DFT results

Co3Al2Si (space group P4/mmm); DFT-r2SCAN; plasma energy 4.73 eV; rms Fermi velocity ⟨v_F²⟩^(1/2) 5.25 ×10⁵ m/s; bulk resistivity × electron mean free path 12.8 ×10⁻¹⁶ Ω m²; smallest intraband plasma frequency 4.30 eV; largest principal plasma frequency 4.94 eV; electrical resistivity times electron mean free path (ρ·λ) for transport along the best axis 11.4 ×10⁻¹⁶ Ω m²
hexagonal VNb2B6 (space group P6/mmm); DFT-r2SCAN; plasma energy 5.20 eV; rms Fermi velocity ⟨v_F²⟩^(1/2) 5.66 ×10⁵ m/s; bulk resistivity × electron mean free path 10.9 ×10⁻¹⁶ Ω m²; smallest intraband plasma frequency 5.15 eV; largest principal plasma frequency 5.30 eV; electrical resistivity times electron mean free path (ρ·λ) for transport along the best axis 10.6 ×10⁻¹⁶ Ω m²
orthorhombic ZnRuTa (space group Cmcm); DFT-r2SCAN; plasma energy 5.00 eV; rms Fermi velocity ⟨v_F²⟩^(1/2) 6.48 ×10⁵ m/s; bulk resistivity × electron mean free path 13.7 ×10⁻¹⁶ Ω m²; smallest intraband plasma frequency 3.20 eV; largest principal plasma frequency 6.29 eV; electrical resistivity times electron mean free path (ρ·λ) for transport along the best axis 9.51 ×10⁻¹⁶ Ω m²
Ba6PtAgAu (space group P-31c); DFT-r2SCAN; plasma energy 2.00 eV; rms Fermi velocity ⟨v_F²⟩^(1/2) 3.91 ×10⁵ m/s; bulk resistivity × electron mean free path 49.8 ×10⁻¹⁶ Ω m²; smallest intraband plasma frequency 1.68 eV; largest principal plasma frequency 2.52 eV; electrical resistivity times electron mean free path (ρ·λ) for transport along the best axis 32.2 ×10⁻¹⁶ Ω m²
V4AuGeC2 (space group P-6m2); DFT-r2SCAN; plasma energy 3.44 eV; rms Fermi velocity ⟨v_F²⟩^(1/2) 2.89 ×10⁵ m/s; bulk resistivity × electron mean free path 13.1 ×10⁻¹⁶ Ω m²; smallest intraband plasma frequency 2.85 eV; largest principal plasma frequency 3.70 eV; electrical resistivity times electron mean free path (ρ·λ) for transport along the best axis 11.4 ×10⁻¹⁶ Ω m²
Y3GeO2 (space group Immm); DFT-r2SCAN; plasma energy 4.05 eV; rms Fermi velocity ⟨v_F²⟩^(1/2) 5.44 ×10⁵ m/s; bulk resistivity × electron mean free path 18.0 ×10⁻¹⁶ Ω m²; smallest intraband plasma frequency 3.32 eV; largest principal plasma frequency 4.43 eV; electrical resistivity times electron mean free path (ρ·λ) for transport along the best axis 14.8 ×10⁻¹⁶ Ω m²
NbMoPt6 (space group Pmm2); DFT-r2SCAN; plasma energy 3.31 eV; rms Fermi velocity ⟨v_F²⟩^(1/2) 3.43 ×10⁵ m/s; bulk resistivity × electron mean free path 17.2 ×10⁻¹⁶ Ω m²; smallest intraband plasma frequency 1.98 eV; largest principal plasma frequency 4.40 eV; electrical resistivity times electron mean free path (ρ·λ) for transport along the best axis 10.1 ×10⁻¹⁶ Ω m²
tetragonal Rh2MgGe (space group P4/mmm); DFT-r2SCAN; plasma energy 3.47 eV; rms Fermi velocity ⟨v_F²⟩^(1/2) 3.83 ×10⁵ m/s; bulk resistivity × electron mean free path 21.2 ×10⁻¹⁶ Ω m²; smallest intraband plasma frequency 2.98 eV; largest principal plasma frequency 4.29 eV; electrical resistivity times electron mean free path (ρ·λ) for transport along the best axis 13.4 ×10⁻¹⁶ Ω m²
monoclinic Zr2Hf2Mg (space group C2/c); DFT-r2SCAN; plasma energy 2.23 eV; rms Fermi velocity ⟨v_F²⟩^(1/2) 2.08 ×10⁵ m/s; bulk resistivity × electron mean free path 22.3 ×10⁻¹⁶ Ω m²; smallest intraband plasma frequency 2.12 eV; largest principal plasma frequency 2.39 eV; electrical resistivity times electron mean free path (ρ·λ) for transport along the best axis 20.3 ×10⁻¹⁶ Ω m²
tetragonal Pt9Mn2As (space group P4/mmm); DFT-r2SCAN; plasma energy 3.86 eV; rms Fermi velocity ⟨v_F²⟩^(1/2) 3.62 ×10⁵ m/s; bulk resistivity × electron mean free path 13.3 ×10⁻¹⁶ Ω m²; smallest intraband plasma frequency 3.48 eV; largest principal plasma frequency 4.03 eV; electrical resistivity times electron mean free path (ρ·λ) for transport along the best axis 12.4 ×10⁻¹⁶ Ω m²
monoclinic Bi4PtNi (space group P2_1/c); r²SCAN+rVV10; plasma energy 3.28 eV; rms Fermi velocity ⟨v_F²⟩^(1/2) 5.55 ×10⁵ m/s; bulk resistivity × electron mean free path 27.2 ×10⁻¹⁶ Ω m²; smallest intraband plasma frequency 3.21 eV; largest principal plasma frequency 3.34 eV; electrical resistivity times electron mean free path (ρ·λ) for transport along the best axis 26.6 ×10⁻¹⁶ Ω m²
monoclinic Cu2NiSr8 (space group C2/m); r²SCAN+rVV10; plasma energy 1.78 eV; rms Fermi velocity ⟨v_F²⟩^(1/2) 2.92 ×10⁵ m/s; bulk resistivity × electron mean free path 48.9 ×10⁻¹⁶ Ω m²; smallest intraband plasma frequency 1.60 eV; largest principal plasma frequency 1.89 eV; electrical resistivity times electron mean free path (ρ·λ) for transport along the best axis 43.3 ×10⁻¹⁶ Ω m²
tetragonal PdHfAs (space group I4/mmm); DFT-r2SCAN; plasma energy 3.55 eV; rms Fermi velocity ⟨v_F²⟩^(1/2) 4.80 ×10⁵ m/s; bulk resistivity × electron mean free path 19.7 ×10⁻¹⁶ Ω m²; smallest intraband plasma frequency 3.44 eV; largest principal plasma frequency 3.75 eV; electrical resistivity times electron mean free path (ρ·λ) for transport along the best axis 17.3 ×10⁻¹⁶ Ω m²
CaRhAs (space group P213); DFT-r2SCAN; plasma energy 2.44 eV; rms Fermi velocity ⟨v_F²⟩^(1/2) 4.68 ×10⁵ m/s; bulk resistivity × electron mean free path 38.9 ×10⁻¹⁶ Ω m²
SrAu4ZnAl2 (space group R-3m); DFT-r2SCAN; plasma energy 5.77 eV; rms Fermi velocity ⟨v_F²⟩^(1/2) 8.86 ×10⁵ m/s; bulk resistivity × electron mean free path 14.1 ×10⁻¹⁶ Ω m²; smallest intraband plasma frequency 3.28 eV; largest principal plasma frequency 6.67 eV; electrical resistivity times electron mean free path (ρ·λ) for transport along the best axis 11.2 ×10⁻¹⁶ Ω m²
monoclinic ZnNi3 (space group C2/m); DFT-r2SCAN; plasma energy 5.68 eV; rms Fermi velocity ⟨v_F²⟩^(1/2) 3.93 ×10⁵ m/s; bulk resistivity × electron mean free path 7.36 ×10⁻¹⁶ Ω m²; smallest intraband plasma frequency 5.45 eV; largest principal plasma frequency 6.05 eV; electrical resistivity times electron mean free path (ρ·λ) for transport along the best axis 5.70 ×10⁻¹⁶ Ω m²
orthorhombic CuCa2GeSi2 (space group Fmmm); DFT-r2SCAN; plasma energy 2.07 eV; rms Fermi velocity ⟨v_F²⟩^(1/2) 5.16 ×10⁵ m/s; bulk resistivity × electron mean free path 60.8 ×10⁻¹⁶ Ω m²; smallest intraband plasma frequency 1.61 eV; largest principal plasma frequency 2.42 eV; electrical resistivity times electron mean free path (ρ·λ) for transport along the best axis 46.3 ×10⁻¹⁶ Ω m²
orthorhombic Au5Sr6Sb (space group Immm); DFT-r2SCAN; plasma energy 3.23 eV; rms Fermi velocity ⟨v_F²⟩^(1/2) 4.88 ×10⁵ m/s; bulk resistivity × electron mean free path 25.0 ×10⁻¹⁶ Ω m²; smallest intraband plasma frequency 2.64 eV; largest principal plasma frequency 3.68 eV; electrical resistivity times electron mean free path (ρ·λ) for transport along the best axis 20.2 ×10⁻¹⁶ Ω m²
monoclinic Pt2Pd3Fe2 (space group C2/m); DFT-r2SCAN; plasma energy 4.30 eV; rms Fermi velocity ⟨v_F²⟩^(1/2) 4.26 ×10⁵ m/s; bulk resistivity × electron mean free path 15.1 ×10⁻¹⁶ Ω m²; smallest intraband plasma frequency 4.06 eV; largest principal plasma frequency 4.69 eV; electrical resistivity times electron mean free path (ρ·λ) for transport along the best axis 13.1 ×10⁻¹⁶ Ω m²
tetragonal AlInCu2Pt2Ti2 (space group P-4m2); DFT-r2SCAN; plasma energy 2.22 eV; rms Fermi velocity ⟨v_F²⟩^(1/2) 2.48 ×10⁵ m/s; bulk resistivity × electron mean free path 27.7 ×10⁻¹⁶ Ω m²; smallest intraband plasma frequency 1.93 eV; largest principal plasma frequency 2.35 eV; electrical resistivity times electron mean free path (ρ·λ) for transport along the best axis 26.1 ×10⁻¹⁶ Ω m²
trigonal Sn2AuAgLa2 (space group P3m1); DFT-r2SCAN; plasma energy 0.82 eV; rms Fermi velocity ⟨v_F²⟩^(1/2) 3.02 ×10⁵ m/s; bulk resistivity × electron mean free path 314 ×10⁻¹⁶ Ω m²; smallest intraband plasma frequency 0.50 eV; largest principal plasma frequency 0.94 eV; electrical resistivity times electron mean free path (ρ·λ) for transport along the best axis 254 ×10⁻¹⁶ Ω m²
tetragonal Sn4AuCo (space group P4/mmm); DFT-r2SCAN; plasma energy 5.01 eV; rms Fermi velocity ⟨v_F²⟩^(1/2) 7.46 ×10⁵ m/s; bulk resistivity × electron mean free path 16.4 ×10⁻¹⁶ Ω m²; smallest intraband plasma frequency 4.97 eV; largest principal plasma frequency 5.03 eV; electrical resistivity times electron mean free path (ρ·λ) for transport along the best axis 16.0 ×10⁻¹⁶ Ω m²
V2ZnGa (space group P4/mmm); DFT-r2SCAN; plasma energy 3.95 eV; rms Fermi velocity ⟨v_F²⟩^(1/2) 4.98 ×10⁵ m/s; bulk resistivity × electron mean free path 16.4 ×10⁻¹⁶ Ω m²; smallest intraband plasma frequency 3.87 eV; largest principal plasma frequency 4.10 eV; electrical resistivity times electron mean free path (ρ·λ) for transport along the best axis 14.1 ×10⁻¹⁶ Ω m²
tetragonal NiVCaP2 (space group I-4m2); DFT-r2SCAN; plasma energy 2.21 eV; rms Fermi velocity ⟨v_F²⟩^(1/2) 3.13 ×10⁵ m/s; bulk resistivity × electron mean free path 32.9 ×10⁻¹⁶ Ω m²; smallest intraband plasma frequency 2.11 eV; largest principal plasma frequency 2.26 eV; electrical resistivity times electron mean free path (ρ·λ) for transport along the best axis 32.5 ×10⁻¹⁶ Ω m²
HfRhSn (space group P-62m); DFT-r2SCAN; plasma energy 2.88 eV; rms Fermi velocity ⟨v_F²⟩^(1/2) 4.86 ×10⁵ m/s; bulk resistivity × electron mean free path 29.4 ×10⁻¹⁶ Ω m²; smallest intraband plasma frequency 0.81 eV; largest principal plasma frequency 4.86 eV; electrical resistivity times electron mean free path (ρ·λ) for transport along the best axis 10.4 ×10⁻¹⁶ Ω m²
orthorhombic Al4CoFeY2 (space group Amm2); DFT-r2SCAN; plasma energy 2.72 eV; rms Fermi velocity ⟨v_F²⟩^(1/2) 2.72 ×10⁵ m/s; bulk resistivity × electron mean free path 19.2 ×10⁻¹⁶ Ω m²; smallest intraband plasma frequency 1.90 eV; largest principal plasma frequency 3.38 eV; electrical resistivity times electron mean free path (ρ·λ) for transport along the best axis 12.4 ×10⁻¹⁶ Ω m²
orthorhombic Fe11MoLa (space group Imm2); DFT-r2SCAN; plasma energy 2.06 eV; rms Fermi velocity ⟨v_F²⟩^(1/2) 1.87 ×10⁵ m/s; bulk resistivity × electron mean free path 24.3 ×10⁻¹⁶ Ω m²; smallest intraband plasma frequency 1.83 eV; largest principal plasma frequency 2.29 eV; electrical resistivity times electron mean free path (ρ·λ) for transport along the best axis 20.5 ×10⁻¹⁶ Ω m²
tetragonal Pd6VTa (space group P4/mmm); DFT-r2SCAN; plasma energy 2.49 eV; rms Fermi velocity ⟨v_F²⟩^(1/2) 3.28 ×10⁵ m/s; bulk resistivity × electron mean free path 28.9 ×10⁻¹⁶ Ω m²; smallest intraband plasma frequency 2.11 eV; largest principal plasma frequency 3.12 eV; electrical resistivity times electron mean free path (ρ·λ) for transport along the best axis 17.7 ×10⁻¹⁶ Ω m²
orthorhombic Au3Rb2 (space group Immm); DFT-r2SCAN; plasma energy 3.96 eV; rms Fermi velocity ⟨v_F²⟩^(1/2) 9.50 ×10⁵ m/s; bulk resistivity × electron mean free path 31.2 ×10⁻¹⁶ Ω m²; smallest intraband plasma frequency 2.10 eV; largest principal plasma frequency 4.77 eV; electrical resistivity times electron mean free path (ρ·λ) for transport along the best axis 23.3 ×10⁻¹⁶ Ω m²
rhombohedral Sn2Ni3Ti2 (space group R3m); DFT-r2SCAN; plasma energy 2.09 eV; rms Fermi velocity ⟨v_F²⟩^(1/2) 2.29 ×10⁵ m/s; bulk resistivity × electron mean free path 26.3 ×10⁻¹⁶ Ω m²; smallest intraband plasma frequency 2.08 eV; largest principal plasma frequency 2.09 eV; electrical resistivity times electron mean free path (ρ·λ) for transport along the best axis 26.0 ×10⁻¹⁶ Ω m²
YMn2Al (space group Pmc21); DFT-r2SCAN; plasma energy 1.38 eV; rms Fermi velocity ⟨v_F²⟩^(1/2) 2.24 ×10⁵ m/s; bulk resistivity × electron mean free path 61.0 ×10⁻¹⁶ Ω m²; smallest intraband plasma frequency 0.58 eV; largest principal plasma frequency 1.72 eV; electrical resistivity times electron mean free path (ρ·λ) for transport along the best axis 39.2 ×10⁻¹⁶ Ω m²
tetragonal IrFe4 (space group I4/m); DFT-r2SCAN; plasma energy 4.74 eV; rms Fermi velocity ⟨v_F²⟩^(1/2) 4.98 ×10⁵ m/s; bulk resistivity × electron mean free path 12.6 ×10⁻¹⁶ Ω m²; smallest intraband plasma frequency 4.70 eV; largest principal plasma frequency 4.80 eV; electrical resistivity times electron mean free path (ρ·λ) for transport along the best axis 11.3 ×10⁻¹⁶ Ω m²